Calculated properties

* Cl-covered Si0.5Ge0.5(001)-2×1, strained to the lattice of Si (−2.0%), reaction H2(g) + Cl* → H* + HCl(g) (exchange with a surface group; the two bonds swap partners) at a surface Si atom, 2.36 nm² cell: RPBE//r2SCAN+rVV10 (remark: not checked against measurements; one random arrangement of the alloy) ΔE‡ (from the adsorbed state) 2.28 eV, ETS − E(separated reactants) 2.29 eV, Ea,rev (from adsorbed products) 1.78 eV
* Cu (copper), diffusion of interstitial C, path: the lowest for long-range travel: GGA-PBEsol (remark: this method missed its lab check) migration volume ΔVm = ∂Em/∂P 1.8 Å^3, rate of change of the diffusion barrier with equibiaxial tensile strain in the (111) plane, lowest value over orientations -121 meV/%, highest slope of migration energy vs. tensile biaxial strain in the (111) plane among hop orientations 73 meV/%, minimum strain derivative of the migration barrier over orientations, uniaxial stress along [100] (tensile strain positive) -35 meV/%, max. dE_m/dε over orientations (uniaxial stress ∥ [100], tensile ε > 0) 61 meV/%
* a-SiO2 (4.1 OH/nm²), reaction O-H* + SiH3Me → O-SiH2Me* + H2 (SiH3Me = methylsilane), surface cell area 1.45 nm², p = 10 Pa: transition-state theory on ωB97M-V//r2SCAN+rVV10 (remark: not checked against measurements; one patch of a glass that a learned potential made; the slab has a lower form) log10(k_des/s⁻¹) of the gaseous product at 250 °C 12.2
* surface reaction AlH(CH3)2F(ads) + IrF5(ads) → Al(CH3)2F(ads) + IrHF5(ads) on Al/Ir-terminated IrAl(110): harmonic transition-state theory on rev-vdW-DF2 (remark: this method missed its lab check on barriers; a lower minimum than the products' lies just after the saddle; only an estimate, as no saddle converged) log10 of the reverse reaction rate per site in s⁻¹ at unit coverages and 300 °C 13.1
* gas-phase ion-pair formation e⁻ + AlH(vinyl) → Al(vinyl)⁺ + H⁻ + e⁻: CCSD(T)//ωB97X-D3(BJ) (remark: not checked against measurements) thermodynamic energy threshold E_thr at 0 K 9.12 eV
* bare α-Al2O3(0001), surface Al atom (bonded to 5 O; 1.6 Å below the adsorbate-free surface's top heavy atom; one of 2 alike) beside intact adsorbed MoOCl4, coverage 0.73 per nm²: PBEsol ΔSCF on r2SCAN+rVV10 geometries (remark: its lab check passed, but had no case like this; partly dissociated, with a bond stretched by over 18%; its calibration, in a metal, may not carry over; a bond of the surface opens) aluminum 2p3/2 ionisation energy referred to the adsorbate-free surface's vacuum level after calibration against a single measured line 78.49 eV
* HF-assisted hydrolysis of the B–F bond of [B(OH)F2-F]⁻ in aqueous solution, 3 extra explicit H2O, [etchant] = 1 M, dissociative mechanism: ωB97M-V/C-PCM//B3LYP-D4 (remark: this method missed its lab check; no saddle was found, so a constrained structure stands in for it) G_rel(TS2) at 25 °C (B–O bond making, isolated reactants = 0) 82.5 kJ mol⁻¹
* bare a-InGaZnO4, Cl atom (bonded to B, and to Ga of the surface) of intact adsorbed BCl3, at a coverage of 0.86/nm²: r2SCAN ΔSCF on r2SCAN+rVV10 geometries (remark: not checked against measurements; one small patch, and a learned potential made the glass; partly dissociated, with a bond stretched by over 18%; at best metastable, as a reacted form is lower) Cl 2p3/2 core-electron binding energy shift (ΔCEBE) relative to Cl bound to B in an isolated BCl3 molecule -1.63 eV, initial-state contribution to the Cl 2p3/2 core-level shift relative to Cl bonded to B in gas-phase BCl3 0.18 eV, final-state component ΔE_final of the Cl 2p3/2 shift from Cl bonded to B in BCl3 gas -1.81 eV
* gas-phase O2CH elimination from In(O2CH)⁺ leaving bare In⁺: ωB97M-V//ωB97X-D3(BJ) (remark: not checked against measurements) fragmentation energy at 0 K 1.18 eV
* clean Ru(0001), reaction HfCp(NMe2)3 → C11H22HfN3* + H* (by C-H scission; HfCp(NMe2)3 = (cyclopentadienyl)tris(dimethylamido)hafnium) at a full inhibitor layer of (dimethylamino)trimethylsilane (bound by SiMe3(NMe2) → SiC5H14N* + ½ H2; 1.9 per nm²), less one molecule per cell,, A = 1.57 nm² per cell: rev-vdW-DF2//r2SCAN+rVV10 (remark: not checked against measurements) energy of the transition state with respect to the separated reactants -1.26 eV, barrier height measured from the adsorbed state 0.41 eV, TS energy on the inhibited surface relative to that on the uninhibited surface, each at its best site 1.08 eV, ΔE, separated reactants → adsorbed products -2.13 eV
* Si-terminated fluorite CoSi2(111) with 4.1 O atoms per nm², deposited at random and annealed, mean of 2 samples, cut with its top layer 0.77 Å above the next (Co) layer, 147 Å² surface cell: PBEsol + Boltzmann transport (remark: the same calculation in r2SCAN missed its lab check on pure metals) drift-momentum loss fraction 1 − p on electron scattering (specular = 0) 0.803, surface-scattering contribution to the resistivity–thickness product per surface, thick-film limit 14.92 μΩ cm nm
* gaseous RuMeF2⁺, quintet, cation of: difluoro(methyl)ruthenium: ωB97X-D3(BJ) (remark: a ground state's spin is unsure) zero point energy (ZPE) 1.074 eV, lowest normal-mode frequency (harmonic) 64 cm^-1, harmonic wavenumber of the highest-frequency mode 3198 cm^-1
* hydrogenated amorphous silicon carbonitride (SiCN:H) with 21% H (modelled as Si46N32C26H28), reaction Si-H + HF → Si-F + H2 of one molecule with one Si-H bond, at one 1.49 Å bond picked as typical, with the attacked Si bonded to H at 1.49, N at 1.81, C at 1.94 and C at 2.13 Å, and the leaving H to 1 Si, before the molecule comes: r2SCAN+rVV10 (remark: the glass is a bond-switching model) net charge on the attacked Si by Bader partitioning 2.63 e, net atomic charge of the leaving H from Bader analysis -0.67 e
* an isolated pair of neutral C and Sn atoms, lowest electronic state found, relative to the separate atoms: scalar-relativistic PBE0 (remark: not checked against measurements) interatomic potential at 1 Å 48.98 eV, interatomic potential at 1.1 Å 30.58 eV, interatomic potential at 1.2 Å 18.53 eV, interatomic potential at 1.3 Å 10.54 eV, interatomic potential at 1.4 Å 5.295 eV, interatomic potential at 1.5 Å 1.952 eV
* loss of H⁺ from [AuCl(H2O)3]²⁺ to form [AuCl(OH)(H2O)2]⁺ in aqueous solution: r2SCAN-D4/SMD//B3LYP-D4 with 12 explicit outer waters (remark: the same calculation in ωB97M-V/SMD missed its lab check; the method's mean absolute error on like measurements is 2.6 log units) pK_a at 25 °C -3.2
* amorphous SiBCN with 8% H (modelled as Si28B24N54C8H10), reaction B-N + H2O → B-OH + H-N of one molecule with one B-N bond, at one 1.43 Å bond picked as typical, with the attacked B bonded to 3 N, and the leaving N to 3 B at angles of 111° and 123° to the bond: r2SCAN+rVV10 (remark: not checked against measurements; the glass is a bond-switching model; this glass's gap and easiest reactions may be those of defects) relative energy ΔE of the reactant complex (free gas + empty glass = 0) -0.73 eV
* SiH3Cl on Ir(111): rev-vdW-DF2 (remark: some starts fell apart, so it may be short-lived) adsorption-induced change in zero-point energy 0.01 eV, total net Bader charge summed over the adsorbate atoms 0.08 e, adsorption-induced work function change at a coverage of one adsorbate per 1.03 nm² -0.81 eV, largest harmonic frequency of the adsorbed species 2212 cm^-1
* CuAu-I ordered InGaAs2, Si interstitial defect, alloy with ordered site occupancies, in the most stable geometry found along its diffusion pathway: r²SCAN (remark: a rival form or path lies close; not checked against measurements) defect relaxation volume in charge state +2 at EF = E_VBM 27.9 Å^3, relaxation volume in charge state +2 with the Fermi level at the conduction band minimum 58.6 Å^3
* La/Ta co-doped orthorhombic Pbcn HfO2 with 3.12% La and 3.12% Ta on the cation sites, stress-free, Hf30LaTaO64 SQS supercell, one configuration: r2SCAN+rVV10 effective coordination number of oxygen 2.9, mean bond length around O 2.080 Å
* the reactant complex of the gas-phase protolysis WCl5 + (CH3)3CNH2 → W((CH3)3CNH)Cl4 + HCl, doublet: ωB97X-D3(BJ) ΔS(298 K, 1 bar) relative to separated reactants -186.2 J/(mol K), Hirshfeld charge of the first reactant fragment -0.24 e, fragment spin population of reactant 1 0.98
* In-Ga-Zn oxide (amorphous, 1:1:2 metal atomic ratio), O atom (bonded to 1 In, 1 Ga and 1 Zn; 2.53 Å from the defect) at an O vacancy (charge +2; the missing O was bonded to 1 In, 1 Ga and 2 Zn; nearest metals Zn at 2.4 Å, Zn at 2.4 Å, Ga at 2.6 Å, Zn at 3.3 Å and Ga at 3.4 Å): HSE06 on r2SCAN geometries (remark: such values missed their lab check; a learned potential made the glass; includes a lasting rearrangement of the glass) ¹⁷O quadrupole coupling constant (C_Q) 5.53 MHz
* Sb atom adsorbed on free-standing graphene containing a divacancy with 4 O-for-C substitutions around its edge, at the top of the penetration barrier: r2SCAN+rVV10 energy required to deform the sheet 4.29 eV
* a free-standing (001) film of 8 cation layers cut from polar orthorhombic (Pca21) HfO2, polar axis c, with 2 × (O replaced by 2 F) on each face per 26 Å² cell, faces named by its polarization as cut: PBEsol on r2SCAN+rVV10 geometries (remark: not checked against measurements) energy of the parent bulk crystal relative to the bulk monoclinic (P21/c) phase 60.0 meV per cation
* clean W(110), reaction ZrCl4 → ZrCl3* + Cl* at a full inhibitor layer of (dimethylamino)trimethylsilane (bound by SiMe3(NMe2) → SiC5H14N* + ½ H2; 2.0 per nm²), less one molecule per cell,, surface cell area 1.48 nm², p = 10 Pa: transition-state theory on optB88-vdW//r2SCAN+rVV10 (remark: not checked against measurements; with estimated vibrations) activation energy for reaction out of the adsorbed state from the Arrhenius equation at 250 °C 0.41 eV, decadic logarithm of the rate coefficient in s⁻¹ for reaction out of the adsorbed state at 250 °C 9.1, log10 of the backward rate constant (s⁻¹) at 250 °C 12.6, log10 of the forward turnover frequency in s⁻¹ at 250 °C, neglecting the reverse reaction 4.2
* F-for-O substitution in amorphous In-Ga oxide with 2 In to every 1 Ga, on a threefold O site with Ga (1.86, 1.94 Å) and In (2.26 Å) neighbors in the defect-free host, Fermi energy at the conduction band edge, with respect to ½F2 and ½O2: r²SCAN (remark: a learned potential made the glass; not checked against measurements; one site in one model) formation energy of the defect in the +1 charge state -1.17 eV
* substitutional O_N in the a-ZrO2-based stack between TiN(001) electrodes, O excess 5.2 nm⁻², in the interfacial atomic layer of the electrode at interface 1, 5 Ti nearest neighbours, areal density 8.6×10¹³ cm⁻²: LAK (remark: one site in one model; only its sign was checked against measurements) electron injection barrier shift (positive = EWF increase) -0.03 eV
* gaseous Y(MeCp)2⁻, singlet, anion of: bis(methylcyclopentadienyl)yttrium: B2GP-PLYP-D3(BJ)//ωB97X-D3(BJ) Eel(S = 1) − Eel(S = 0) 0.11 eV
* transition state of the gas-phase protolysis Rh(C2H4)2Cp + HI → Rh(C2H4)2I + CpH, singlet PES: ωB97X-D3(BJ) length of the breaking Rh–C bond 2.20 Å, Mayer bond order of the breaking Rh–C bond 1.90, length of the breaking H–I bond 2.20 Å, Mayer bond order of the breaking H–I bond 0.39, forming Rh–I bond length 3.88 Å, Mayer bond order of the developing rhodium–iodine bond 0.10
* β-Si3N4 in P63/m, P on Si's site next to interstitial O, charge -1, Cs symmetry, atom: the defect's P, with 1 O and 3 N as neighbours: r²SCAN ωE (stiffest axis, all other atoms clamped) 742 cm^-1, single-atom vibrational frequency along the axis of intermediate stiffness with all other atoms frozen 643 cm^-1, lowest principal Einstein frequency of the atom with the rest of the lattice held fixed 596 cm^-1
* GaMe3 adsorbed on diamond(100)-(2×1), with one H on each dimer atom, undissociated, 0.99 molecules/nm²: r2SCAN+rVV10 (remark: not checked against measurements) adsorption energy, defined as E(adsorbate/surface) − E(surface) − E(free adsorbate) -0.45 eV
* the aqueous cleavage of the P-O bond of PO(OH)2-OSi(OH)3 (a cluster model of phosphosilicate glass) by HF2⁻, 3 further explicit waters, etchant at 1 mol/L, associative path: PBE0-D3(BJ)/SMD//B3LYP-D4 (remark: this method missed its lab check; the change with temperature is unreliable) log10(k_Eyring/s⁻¹) per bond at 80 °C with 1 mol/L etchant -4.1
* the reactant complex of the gas-phase abstraction Ir(acac)(cod) + H → Ir(CH3C(O)CHC(CH2)O)(cod) + H2, doublet; acac: acetylacetonate, cod: 1,5-cyclooctadiene: r2SCAN-D4//ωB97X-D3(BJ) (remark: not checked against measurements) ΔH(298 K) relative to separated reactants -137.6 kJ mol⁻¹